First-principles data

| Compound | Space group | System | Functional | Remark | Result | experimental value |
|---|---|---|---|---|---|---|
| triclinic Na23AuSi12O36 | P1 | - | DFT-HSE06 | - | computed E_gap 5.23 eV | - |
| NiAg2In6 | P-3m1 | - | DFT-PBEsol | - | cell volume per atom 21.9 A^3/atom | - |
| Mn3MoN4 | Pmn21 | - | DFT-HSE06 | - | computed direct gap E_g^dir 2.65 eV; computed band gap with SOC 2.58 eV; calculated density 5.09 g/cm3; energy relative to the most stable decomposition products -37 meV atom⁻¹ | - |
| tetragonal molybdenum chromium germanide (Mo4CrGe3) | I4/mcm | (112) surface plane | DFT-r2SCAN | - | surface energy per unit area 1.84 J m⁻² | - |
| monoclinic rubidium carbonate | P21/c | - | r2SCAN+rVV10 | - | calculated density 3.71 g/cm3; energy relative to the most stable decomposition products -285 meV atom⁻¹; E_coh per atom 4.92 eV per atom | density 3.47 g/cm³ |
| triclinic aluminum niobium oxide (Al4Nb3O14) | P-1 | - | DFT-r2SCAN | - | computed E_gap 0.65 eV | - |
| SrIrIn4 | Pmma | - | DFT-r2SCAN | - | total magnetic moment per atom 0.00 μ_B/atom | - |
| HfZrO4 | P21/c | - | DFT-r2SCAN | - | E_f -3.72 eV per atom | - |
| rhombohedral tantalum diselenide | R-3m | - | r2SCAN+rVV10 | - | elongation of the Wulff shape 1; particle flatness (Wulff model) 2.47; largest {hkl} Wulff area fraction 41 %; average surface energy γ_avg of the Wulff particle 0.36 J m⁻²; energy of formation for a particle 5 nanometres in size -0.847 eV per atom; Wulff crystal sphericity 0.80 | - |
| wurtzite gallium(III) arsenide | P63mc | hydrogen interstitial | the study of a defect in DD-RSH-CAM (with r2SCAN's lattice and size correction) | - | donor level below the CBM (DD-RSH-CAM) 0.69 eV; acceptor charge transition level (CTL) of the defect above E_V in DD-RSH-CAM 0.83 eV; DD-RSH-CAM depth of the defect's deepest level from the nearer band edge 0.69 eV; H⁺ interstitial formation energy for E_F at the top of the valence band (DD-RSH-CAM, chemical potential set by H2 gas) 1.49 eV | - |
| orthorhombic Sc-Mn-Co compound ScMnCo | Imma | (011) surface plane | DFT-r2SCAN | - | vacuum work function 2.89 eV | - |
| rhombohedral hafnium zinc carbide (Hf3Zn2C2) | R-3m | - | DFT-r2SCAN | - | bulk modulus B 133 GPa | - |
| Ta4V2Re4O29 | R32 | - | r2SCAN+rVV10 | - | cell volume per atom 13.1 A^3/atom | - |
| trigonal titanium nitride (Ti6N7) | P-3m1 | (0001) surface plane | DFT-r2SCAN | on (0001), O next to Ti, H to N | adsorption energy ΔE_ads of H2O dissociated into neighboring fragments, calculated with r2SCAN -1.17 eV | - |
| trigonal nickel copper tin antimonide (Ni2Cu5Sn6Sb2) | P-3m1 | - | DFT-r2SCAN | - | total magnetic moment per atom 0.00 μ_B/atom | - |
| triclinic Hg10Zn6BeTcO18 | P1 | - | HSEsol | - | computed E_gap 2.06 eV | - |